Computed values

formula & space group & case & functional & remark & result \\
\hline
interstitial O in amorphous In-Ga-Zn oxide (In:Ga:Zn = 2:1:1) & - & at a site where it rests at charge 0 as a peroxide ion, with O bonded to Zn at 2.09 Å, Zn at 2.13 Å, In at 2.36 Å, and O bonded to Ga at 1.95 Å, Zn at 2.08 Å, In at 2.36 Å & HSE06 (relaxed in HSE06) & a learned potential made the glass; not checked against measurements, and a related check on crystals missed; one site in one model; includes a lasting rearrangement of the glass & (0/2−) transition level above the valence band 1.44 eV \\
Pd(110) slab, initially bare, with Cl surface coverage of 7.0 atoms per square nanometre & - & 0.86 nm² cell & rev-vdW-DF2//r2SCAN+rVV10 & its electronic state is in doubt; r2SCAN+rVV10 missed its lab check on level shifts; r2SCAN+rVV10's magnetism here may be an artefact & surface work function 5.99 eV; ΔΦ relative to the unmodified surface 0.95 eV \\
polar orthorhombic (Pca21) Hf0.5Zr0.5O2 with Y on 6.25% of the cation sites and F on 3.12% of the anion sites & - & stress-free, one quasi-random Hf15Zr15Y2O62F2 cell, uniform polarization reversal through the tetragonal structure & DFT-LDA & not checked against measurements & ferroelectric switching energy barrier 55.5 meV per formula unit; energy of the switched state relative to the initial state, with the dopant sites unchanged 11.9 meV per formula unit; ½ΔP on switching, c-axis component 52.7 μC cm⁻² \\
NH$_2$/NH-terminated β-Si$_3$N$_4$(0001) (6.0 NH$_2$ nm⁻², 6.0 NH nm⁻²) & - & reaction N-SiH3* + NH3 + NH3 → N-SiH2(NH2)* + H2 + NH3 (co-reactant's ligand exchange; following N-H* + SiH3(NiPr2) → N-SiH3* + HNiPr2; the grafted Si is bonded to one NH of the surface), 1.50 nm² cell & HSE06-D3(BJ)//r2SCAN+rVV10 & r2SCAN+rVV10 missed its lab check on barriers & energy barrier measured from the adsorbed state 1.15 eV; E$_{TS}$ relative to separated reactants 0.44 eV; energy barrier of the reverse surface reaction, from adsorbed products 1.31 eV \\
acac ligand loss from Al(CH$_3$CH(CH$_2$)CH$_3$)2(acac)* to give Al(CH$_3$CH(CH$_2$)CH$_3$)2* and acac* on the Al/Ni termination of NiAl(110) & - & acac: acetylacetonate & harmonic transition-state theory on RPBE//rev-vdW-DF2 & only an estimate, as no saddle converged; the reactant is unbound in this method, so this means little & decadic logarithm of the forward rate coefficient in s⁻¹ at 200 °C 6.1; decadic logarithm of the forward rate coefficient in s⁻¹ at 300 °C 7.7; decadic logarithm of the forward rate coefficient in s⁻¹ at 400 °C 8.7 \\
a-SiOₓ with x = 1.75 and one extra Na atom & - & charge +1, mean over cells' lowest sites & r²SCAN & the glass is a bond-switching model & spin moment of the whole cell (N↑ − N↓) 0 Bohr magnetons \\
amorphous HfO$_2$ film surface with an areal OH density of 6.7/nm² & - & tetrakis(dimethylamido)hafnium adsorbed on a full inhibitor layer of 3-hexyne (bound by hexyne + H* → C6H11*; 2.5 per nm²), 1.19 nm² cell & rev-vdW-DF2//r2SCAN+rVV10 & not checked against measurements; one patch of a glass that a learned potential made & E$_{ads}$ of the molecule (negative = bound) -0.67 eV \\
a-InGaZnO (In:Ga:Zn = 4:2:3) & - & metal atom (of those within 4 Å) whose 1s level changes most at an O vacancy (charge +2) & r2SCAN ΔSCF & not checked against measurements; a learned potential made the glass; without the cell's charged background, about 0.2 eV higher per unit of positive charge; some sites include a lasting rearrangement of the glass & site-averaged In 3d CLS (8 In sites, site BE minus mean In BE in the defect-free film) 0.54 eV; minimum In 3d core-level binding-energy shift over 8 In sites (relative to the In mean in the defect-free film) 0.36 eV; shift in In 3d core-electron binding energy (ΔCEBE) from the In average of the film without defects, maximum of 8 indium sites 0.69 eV; mean In 3d core-level binding-energy shift over the 3 sites bonded to 4 O (relative to the In mean in the defect-free film) 0.62 eV; mean In 3d core-level binding-energy shift over the 5 sites bonded to 5 O (relative to the In mean in the defect-free film) 0.49 eV \\
AlB2-type YB$_2$ & - & r2SCAN structure & r2SCAN with spin–orbit coupling + Boltzmann transport with a constant relaxation time & the same calculation in r2SCAN missed its lab check on Hall coefficients for a constant mean free path; the mean Hall coefficient's sign depends on the scattering that is assumed & ordinary low-field Hall coefficient R$_H$ for B ∥ a at 295 K (negative for electrons) 1.56 ×10⁻¹⁰ m³/C; ordinary Hall coefficient R$_0$ in the low-field limit (T = 295 K, H ∥ c, negative for electrons) -0.334 ×10⁻¹⁰ m³/C; 295 K ordinary Hall coeff. (low field, avg. over directions, − for electrons, + for holes) 0.932 ×10⁻¹⁰ m³/C \\
one Ru atom on free-standing pristine monolayer WSe$_2$ in the 1H phase, under 4% biaxial tension & - & where it lands, in a periodic sheet of 81 atoms & r2SCAN+rVV10 & - & highest occupied molecular orbital (HOMO) energy with respect to the vacuum on the atom's side of the sheet -4.88 eV; lowest unoccupied level relative to vacuum on the atom side -4.10 eV \\
3C-SiC:Ga (F-43m, [Ga] = 1.8×10²¹ cm⁻³, 3.7% of C sites) & - & periodic array of neutral dopants, at the undoped r2SCAN lattice, no spin-orbit coupling & HSE06 on r2SCAN geometries & not checked against measurements; the valence band edge is ill-defined & mean energy of the majority-spin Ga p level in the valence band (above the valence band edge) -0.080 eV; bottom of the majority-spin Ga p level in the valence band (above the valence band edge) -0.130 eV; top of the majority-spin Ga p level in the valence band (above the valence band edge) -0.030 eV; filling of the majority-spin Ga p level in the valence band 100 %; share on Ga of the majority-spin Ga p level in the valence band 37 % \\
gaseous tBu & - & name: tert-butyl radical & ωB97M-V//ωB97X-D3(BJ) & the ion is at best metastable & adiabatic electron affinity (EA_a) -0.14 eV \\
polar o-ZrO$_2$ co-doped on the cation sublattice with La (6.25%) and Nb (6.25%) & - & stress-free, one quasi-random Zr28La2Nb2O64 cell, single domain, axis 1 the long one and 3 along the polarization as counted from fluorite & r²SCAN & not checked against measurements & piezoelectric constant e$_{33}$ -1.82 C/m2; piezoelectric constant e$_{31}$ -2.53 C/m2; piezoelectric constant e$_{32}$ -2.03 C/m2; piezoelectric constant e$_{15}$ -0.37 C/m2; piezoelectric constant e$_{24}$ 0.80 C/m2 \\
Si dangling bond back-bonded to three C atoms near the Al$_2$O$_3$/4H-SiC(0001) interface & - & 0.8 Å into the 4H-SiC from interface 1, the Si face, (0001), of 4H-SiC against Al2O3, total charge 0, reaction: Si• + HF → Si-F + H & r2SCAN+rVV10 & one path at one site in one model; not checked against measurements & reaction energy, ΔE 0.12 eV \\
Al_2 cluster on the clean ZrN(100) surface & - & lowest flat-lying form & r2SCAN+rVV10 & - & shortest Al-Al bond length in the cluster 2.94 Å; nearest-neighbor distance to a surface N atom 1.98 Å; Q$_{Bader}$ of the cluster 0.17 e; sum of the Hirshfeld spin moments of the cluster atoms 0.0 Bohr magnetons; adhesion energy relative to the free cluster frozen in its supported geometry (positive = bound) 5.96 eV \\
zinc-blende GaAs & F-43m & N substitutional on As complexed with a Ga vacancy, charge -3, atom: N with 3 Ga at 1.92 Å, part of the defect & r2SCAN ΔSCF & such values missed their lab check; one k-point can split like atoms by about 0.3 eV & N 1s binding energy minus that of nitrogen substituting for arsenic in charge state 0 -1.85 eV; initial-state term of ΔE$_B$(N 1s) (reference: N on the As site, defect charge 0) -2.07 eV; core-hole screening contribution to the N 1s binding-energy shift with respect to substitutional N_As with charge 0 0.22 eV \\
free-standing (101) slab of tetragonal (P42/nmc) Hf$_{0.5}$Zr$_{0.5}$O$_2$ with 6 cation layers & - & indexed on a 3.6 × 3.6 × 5.2 Å cell, Hf and Zr in alternate planes, bare, doped with 2 N for O and 1 O vacancy per 45 Å² cell, dopants in the outermost cation layer & r2SCAN on r2SCAN+rVV10 geometries & not checked against measurements; the doped film is only metastable & energy of solution of nitrogen from NH$_3$, releasing H$_2$O 2.572 eV per N; change in E$_{vac}$(dopant side) − E$_{vac}$(far side) due to doping 0.22 eV \\
added Ni atom in a-SiCN:H (H content 39 at.%) & - & charge -1, Fermi level at mid-gap, mean over cells' lowest sites & PBEsol on r2SCAN geometries & not checked against measurements; the glass is a bond-switching model & formation energy with μ_Ni = E(bulk Ni) 2.23 eV; solution energy relative to a free Ni atom -3.22 eV \\
non-crystalline AlN & - & reaction Al-N + NH3 → Al-NH2 + H-N of one molecule with one Al-N bond, at one 1.86 Å bond picked for a low transition state, with the attacked Al bonded to 4 N, and the leaving N to 4 Al at angles of 86°, 107° and 162° to the bond & rev-vdW-DF2 on r2SCAN+rVV10 geometries & not checked against measurements; a learned potential made the glass; other bonds change too; the search is unsure in glasses with a metal & ΔE(free molecule + empty glass → pre-reaction complex) 0.04 eV \\
clean RuAl(110) with adsorbed TaF$_5$ & - & coverage 1.00 per nm², intact & vdW-DF2 & - & shortest bond length between an Ta atom of the adsorbate and an Ru atom of the surface 2.83 Å \\
gas-phase dissociation Cu(vtms)⁺ (rearranged) → Cu⁺ + SiMe3(vinyl) & - & vtms: vinyltrimethylsilane & ωB97M-V//ωB97X-D3(BJ) & not checked against measurements & energy of dissociation at 0 K 2.75 eV \\
In and Gd co-doped wurtzite AlN (16.7% and 16.7% of cation sites, respectively) & - & stress-free, one quasi-random Al32In8Gd8N48 cell, single domain & r²SCAN & not checked against measurements & C$_{11}$ 280 GPa; C$_{12}$ 127 GPa; C$_{13}$ 109 GPa; C$_{33}$ 280 GPa; C$_{44}$ 79 GPa \\
dissociation of adsorbed HCl into Cl* and H* on Rh(111) at a Cl precoverage of 7.0 nm⁻² & - & 1.01 nm² cell & harmonic transition-state theory on RPBE//rev-vdW-DF2 & any barrier to entering the layer is left out & log10(s$_r$) at 300 °C, with s$_r$ the reactive sticking coefficient without blocking by the layer -9.5 \\
low-density a-InGaZnO$_4$ (ρ = 4.75 g/cm³) & - & O atom (neighbours Ga at 1.82 Å (which has 4 O), In at 2.05 Å (4 O), Zn at 2.17 Å (4 O); 3.08 Å from the defect) at an O vacancy holding one H (charge +1; as H on metal; the missing O was bonded to 2 In and 1 Ga; nearest metals Ga at 1.7 Å, In at 2.1 Å, Zn at 3.3 Å, In at 3.4 Å and In at 3.6 Å) & HSE06 ΔSCF on r2SCAN geometries & not checked against measurements; a learned potential made the glass; includes a lasting rearrangement of the glass; without the cell's charged background, about 0.2 eV higher per unit of positive charge & O 1s binding energy relative to the average for oxygen in the defect-free film -0.11 eV \\
bare Si(100) slab with p(2×2) dimer buckling & - & surface Si atom (bonded to 3 Si, and to Cl of the adsorbate; 0.3 Å below the adsorbate-free surface's top heavy atom; one of 2 alike) beside reacted MoOCl4 (split into Cl2MoO (on Si) and 2 × Cl (on Si)), coverage 0.85 per nm² & HSE06 ΔSCF on r2SCAN+rVV10 geometries & its lab check passed, but had no case like this; other products may be lower & Si 2p3/2 binding energy (referenced to the vacuum level of the adsorbate-free surface, calibrated to one measured line) 105.21 eV; Si 2p3/2 relative binding energy (substrate line set to zero) 0.92 eV \\
gaseous AsH2I & - & name: iodoarsine & B2GP-PLYP-D3(BJ)//ωB97X-D3(BJ) & not checked against measurements & adiabatic electron affinity (EA_a) 1.26 eV \\
[Ru(NH$_3$)(H$_2$O)$_5$]³⁺(aq) & - & octahedral, doublet & B3LYP-D4/C-PCM with no outer waters & - & O-H bond distance (most positive H) 0.975 Å; zero-point energy (ZPE) 444.2 kJ mol⁻¹; CN of Ru 6 \\
O-enriched TiN(001)/monoclinic HfO$_2$(010)/TiN(001) heterostructure (O excess of 7.5 nm⁻²) & - & Al on N's site (in the electrode's outer plane; nearest its centre are Al at 0.0 Å, O at 1.8 Å and N at 2.0 Å) in a stack & PBEsol on r2SCAN geometries & atoms' shifts narrowly missed their lab check; one small model of the interface; includes a wider rearrangement of the stack; atoms move off their sites & initial-state O 1s XPS shift produced by the defect at a single atomic site 1.8 Å from its center 0.38 eV; initial-state N 1s BE shift due to the defect for the atom with the lower of 2 distinct values 2.0 Å from its center 0.05 eV; initial-state N 1s core-level shift (CLS) in binding energy due to the defect for a single atom at 2.0 Å from its centre (higher in value of 2 inequivalent sites there) 0.16 eV; initial-state N 1s XPS shift produced by the defect at a single atomic site 2.1 Å from its center 0.02 eV; initial-state N 1s XPS shift produced by the defect at a single atomic site 2.2 Å from its center 0.14 eV; initial-state N 1s XPS shift produced by the defect at a single atomic site 2.3 Å from its center 0.83 eV \\
oxygen vacancy near the a-Al$_2$O$_3$/a-InGaZn$_4$O$_7$ interface & - & 0.2 Å into the amorphous InGaZn4O7 from interface 2, at a site bonded to 1 Al + 1 In + 1 Zn & HSE & one site in one model; one charge is only metastable; the glass itself may hold the carrier; a lower structure may be missing; this method missed its lab check & +2/+1 trap level above the valence band edge of amorphous InGaZn$_4$O$_7$ 2.71 eV; (+2/+1) charge transition level below the CBM of amorphous InGaZn$_4$O$_7$ -0.24 eV; +2/+1 trap level above the valence band edge of amorphous Al$_2$O$_3$ 2.82 eV; (+2/+1) charge transition level below the CBM of amorphous Al$_2$O$_3$ 2.62 eV \\
first intermediate in the aqueous cleavage of the Ge-O bond of GeCl(OH)2-OGeH3 (a cluster model of GeO2) by water & - & 3 further explicit waters, in pure water, associative path; at this point: adduct & B3LYP-D4/C-PCM & - & interatomic distance r(Ge-O) for the bond to the departing group 1.782 Å \\
the reaction SiH2Cl* → SiHCl* + H* on Cu(111) & - & - & optB88-vdW//rev-vdW-DF2 & the same calculation in rev-vdW-DF2 missed its lab check & transition-state energy relative to the adsorbed reactant 0.34 eV \\
gaseous N2F2 & - & name: difluorodiazene & binary-encounter-Bethe (BEB) theory on Hartree-Fock orbitals with an ωB97M-V threshold & not checked against measurements & electron-impact total ionization cross section (TICS) at 200 eV 4.40 Å²; electron-impact total ionization cross section (TICS) at 500 eV 2.93 Å²; electron-impact total ionization cross section (TICS) at 1000 eV 1.87 Å² \\